DFT results

decomposition of adsorbed Rh(CH2CHCH2)(CO)2 to adsorbed Rh(CH2CHCH2)(CO) and CO over Al/Rh-terminated RhAl(110) with 15.8 preadsorbed rhodium atoms per square nanometer, 1.01 nm² cell by rev-vdW-DF2 → dTS(Rh-C), breaking bond 2.98 Å, transition-state imaginary-mode wavenumber with immobile slab atoms, sign dropped 54 1/cm, q_Bader(ads) at the TS -0.17 e, ΔZPE‡ (forward) -0.02 eV
the reaction Rh(cod)(Cp)* → Rh(cod)* + (Cp)* on Rh(111) precovered with 5.7 NH per nm², 1.57 nm² cell, cod: 1,5-cyclooctadiene by rev-vdW-DF2 (remark: the barrier may be too high, as the path starts above the reactants' lowest state; a lower path may have been missed) → dTS(Rh-C), breaking bond 2.62 Å, transition-state imaginary-mode wavenumber with immobile slab atoms, sign dropped 56 1/cm, q_Bader(ads) at the TS -0.15 e, ΔZPE‡ (forward) -0.07 eV